Calculated properties

1. hafnium vanadium platinum selenide (HfVPt$_2$Se$_8$) [P2/m], spins antiparallel between neighbouring (100) planes: rVV10 DOS within ~0.4 eV of E$_F$ 0.485 states/eV per atom, maximum local spin moment 1.308 μ_B, energy difference E − E$_{FM}$ (reference initialized as FM) 61.37 meV per V atom
2. Al$_8$AsGa$_2$P$_4$Sb$_5$ [C2], under biaxial strain of -1% in the (001) plane: hybrid DFT (HSE06) computed E$_g$ (direct) 1.365 eV, energy difference ΔE with respect to the unstrained lattice 1.872 meV atom⁻¹, mean biaxial stress (tension positive) -1.147 GPa
3. NaTlAs [C2/m]: DFT (r2SCAN) DOS within ~0.2 eV of E$_F$ 0.336 states/eV per atom
4. thallium oxide (Tl$_2$O), two-dimensional (2D) nanosheet: DFT (r2SCAN) cell length a 3.523 Å, average nearest-neighbor distance 2.540 Å, vertical distance between the top and bottom atoms 3.043 Å
5. Np-Al compound NpAl$_3$ [Pm$\bar{3}$m]: SevenNet-0 (machine-learned potential) (remark: not the ground state) average volume per atom 19.2 Å³ per atom
6. Mg2Cd3S4Te [R3m]: hybrid DFT (HSE06) (remark: doubtful: it includes the strain energy of another functional's geometry) heat of formation -0.93 eV atom⁻¹
7. Co-Ni-Cu compound Co$_2$NiCu$_2$ [C2/m], ε_[010] = -1%, uniaxial: PET-OMat-S (machine-learned potential) energy difference ΔE with respect to the unstrained lattice 0.715 meV atom⁻¹, uniaxial stress (tension positive) -2.080 GPa
8. Y-Ir-Zn compound YIr$_2$Zn$_3$ [P6/mmm]: DFT (r2SCAN) DOS within ~0.2 eV of E$_F$ 0.856 states/eV per atom
9. SiO2 [P6322], -0.8% uniaxial strain along [11-20]: HSE06+BSE median energy of optical excitations 11.28 eV
10. manganese iridium germanide (MnIr$_2$Ge) [Fm$\bar{3}$m], in the unit cell of ZnIr$_2$Ge: hybrid DFT (HSE06) computed bandgap energy 0.00 eV
11. GeSe$_3$Sn$_3$Te [Imma], Imma-ordered, unlike-pair fraction 50%: hybrid DFT (HSE06) (remark: doubtful: it includes the strain energy of another functional's geometry) energy relative to the Amm2 ordering 30.71 meV atom⁻¹
12. Mg4S2SeTe [P4/mmm]: HLE17 electron band mass 0.34 m_e
13. AgAuS$_4$SiZn [I$\bar{4}$]: hybrid DFT (HSE06) average volume per atom 20.8 Å³ per atom
14. NbFeNi [Pma2]: DFT (PBEsol) (remark: without LO-TO splitting) highest optical phonon frequency at Γ 372 cm-1
15. barium cerium germanide (BaCeGe$_2$) [Cmcm]: hybrid DFT (HSE06) total magnetic moment per atom 0.42 μB/atom
16. Pt-Cu-Al compound Pt$_4$Cu$_5$Al$_3$ [P3m1]: DFT (PBEsol) DOS within ~0.4 eV of E$_F$ 0.337 states/eV per atom
17. Rb2SiH6 [Fm-3m], -3% biaxial strain in the (111) plane, other dimensions held: PET-OMAD-S (machine-learned potential) energy difference ΔE with respect to the unstrained lattice 3.631 meV atom⁻¹, mean biaxial stress (tension positive) -1.470 GPa
18. Co-Fe compound CoFe [R$\bar{3}$m]: DFT (PBEsol) D$_{calc}$ 8.762 g/cm³, average nearest-neighbor distance 2.484 Å, cell length a 2.490 Å, unit-cell parameter c 12.15 Å, minimum nearest-neighbour distance for Co 2.484 Å [lab value: CoFe (phase not stated): density 8.3 g/cm³ (Permendur, nominal 50% Co)]
19. Fe-Co compound FeCo$_7$ [P4/mmm]: DFT (PBEsol) DOS within ~0.2 eV of E$_F$ 1.058 states/eV per atom, spin polarization near E$_F$ -67.49 %, maximum local spin moment 2.497 μ_B, total energy with respect to the Fm$\bar{3}$m structure 1.47 meV atom⁻¹
20. W4Nb3ReSn4 [Amm2]: PET-OMat-S (machine-learned potential) Hill-averaged shear modulus G$_H$ 47.89 GPa, modulus of elasticity (Hill average) 127.3 GPa, Voigt-Reuss-Hill Poisson ratio ν$_{VRH}$ 0.329, v$_L$ (polycrystal) 4.015 km s⁻¹, transverse acoustic velocity v$_T$ in polycrystalline form 2.027 km s⁻¹, Debye temperature from elastic constants 249.7 K
21. CSe$_2$ [Pa$\bar{3}$]: GW (G0W0 from PBE) computed E$_g$ (direct) 4.375 eV
22. magnesium cadmium mercury sulfide (MgCdHg$_4$S$_6$) [Cm]: DFT (PBEsol) hole effective mass m$_h$* harmonically averaged over directions 0.161 m_e
23. IrBr2I2 [Cmmm]: r2SCAN+D3(BJ) DOS within ~0.2 eV of E$_F$ 0.953 states/eV per atom
24. B$_2$CrGaO$_6$ [R$\bar{3}$], uud state: hybrid DFT (HSE06) maximum local spin moment 2.885 μ_B, energy relative to the ferromagnetically initialized state 0.333 meV per Cr atom